{"formula": "fluorinated anatase TiO2(101), with 10.3 F per nm²", "case": "reaction Ti(CH3)3* + F* + Al(CH3)3(g) → Ti(CH3)4* + AlF(CH3)2(g) at a top Ti atom (originally bonded to 4 O and 2 F), 1.16 nm² cell", "xc": "rev-vdW-DF2//r2SCAN+rVV10", "remark": "not checked against measurements; a state may be metastable", "energy of reaction for ligand uptake [eV]": 0.26}
{"formula": "fluorine-terminated m-HfO2(-111) with a F surface density of 18.3 nm⁻²", "case": "reaction HfCl3* + F* + HCl(g) → HfCl4* + HF(g) at a top Hf atom (originally bonded to already come out onto the surface, 6.3 Å from its site, and has 6 F), rebuilt surface, 1.31 nm² simulation cell", "xc": "rev-vdW-DF2//r2SCAN+rVV10", "remark": "not checked against measurements; a state may be metastable; includes a rearrangement of the surface; the surface has many rebuilt forms, and lower ones may exist; the surface is metastable, as it has a lower form", "energy of reaction for ligand uptake [eV]": 0.58}
{"formula": "fivefold site of ScF3(100)", "case": "reaction Sc* + PMe3(g) → Sc(PMe3)* at a top Sc atom (originally bonded to 5 F), surface unit cell of 1.62 nm²", "xc": "ωB97M-V//r2SCAN+rVV10", "remark": "not checked against measurements", "energy of reaction for ligand uptake [eV]": -1.67}
{"formula": "NiCl2(10-14) facet", "case": "reaction Ni* + PMe3(g) → Ni(PMe3)* at a top Ni atom (originally bonded to 5 Cl), surface unit cell of 1.44 nm²", "xc": "r2SCAN+rVV10", "remark": "not checked against measurements", "energy of reaction for ligand uptake [eV]": -1.64}
{"formula": "LaF3(0001) facet", "case": "reaction La(HCOO)* + F* + HCOOH(g) → La(HCOO)2* + HF(g) at a top La atom (originally bonded to 9 F), surface unit cell of 1.33 nm²", "xc": "r2SCAN+rVV10", "remark": "not checked against measurements", "energy of reaction for ligand uptake [eV]": -0.15}
{"formula": "CoCl2(10-14) facet", "case": "reaction Co(Me2amd)* + Cl* + H(Me2amd)(g) → Co(Me2amd)2* + HCl(g) (Me2amd = N,N'-dimethylacetamidinate) at a top Co atom (originally bonded to 5 Cl), surface unit cell of 1.49 nm²", "xc": "HSE06-D3(BJ)//r2SCAN+rVV10", "remark": "not checked against measurements; another spin state is close in energy", "energy of reaction for ligand uptake [eV]": 0.54}
{"formula": "HfF4 in the amorphous phase", "case": "reaction Hf(CO)* + CO(g) → Hf(CO)2* at a top Hf atom (originally bonded to 6 F), surface unit cell of 1.39 nm²", "xc": "r2SCAN+rVV10", "remark": "not checked against measurements; a state may be metastable; one site of one small amorphous model", "energy of reaction for ligand uptake [eV]": -0.14}
{"formula": "amorphous Al2O3 (7.2 F nm⁻²)", "case": "reaction Al(PMe3)* + PMe3(g) → Al(PMe3)2* at a top Al atom (originally bonded to 2 O and 2 F), surface unit cell of 1.11 nm²", "xc": "rev-vdW-DF2//r2SCAN+rVV10", "remark": "not checked against measurements; a state may be metastable; crowded by its periodic images; one patch of a glass that a learned potential made; the surface is metastable, as it has a lower form", "energy of reaction for ligand uptake [eV]": -0.19}